First-principles data

TlCdSbBr6 in P312 | MACE-MPA-0+D3(BJ) (machine-learned potential) | energy of formation -1.0 eV/atom
TaWGe in P-62m | PBEsol | energy of formation -0.2 eV/atom
Rb₂In₂As₂O in C2/m | MACE-MPA-0+D3(BJ) (machine-learned potential) | energy of formation -0.8 eV/atom
Nb₂CN in Imm2 | WC (remark: doubtful: it includes the strain energy of another functional's geometry) | energy of formation -0.8 eV/atom
Pd₂Au₃Sn₂ in C2/m | HSE06 (remark: doubtful: it includes the strain energy of another functional's geometry) | energy of formation -0.3 eV/atom
Zr₁₂PdIn₃ in P4/mmm | r²SCAN+SOC (remark: doubtful: it includes the strain energy of another functional's geometry) | energy of formation -0.3 eV/atom
Zr₂MoO₆ in C2/m | MS0 (remark: doubtful: it includes the strain energy of another functional's geometry) | energy of formation -3.0 eV/atom
Sr₂ScO₃F in P4/nmm | PBEsol | energy of formation -3.4 eV/atom
Sc6S5 in C2/m | PET-OMat-S (machine-learned potential) | energy of formation -1.7 eV/atom
celestine (SrSO4) in Pnma | r²SCAN | energy of formation -2.4 eV/atom; vs lab value: formation enthalpy = -346.6 kcal/mol (celestite, 298 K)
LaScAgGa in F-43m | TM (remark: doubtful: it includes the strain energy of another functional's geometry) | energy of formation -0.4 eV/atom
Au4Cu2Li3 in C2/m | r²SCAN+SOC | energy of formation -0.3 eV/atom
Mo₂Sb₃ in C2/m | SCAN (remark: doubtful: it includes the strain energy of another functional's geometry) | energy of formation 0.0 eV/atom
ScTiTaO₆ in P4₂nm | PBEsol | energy of formation -3.2 eV/atom
HfTe3Se in Ama2 | PBEsol | energy of formation -0.6 eV/atom
InSb₂Te₂Se₂ in P2/m | PET-MAD-S 1.6 (machine-learned potential) (remark: doubtful: it includes the strain energy of another functional's geometry) | energy of formation -0.3 eV/atom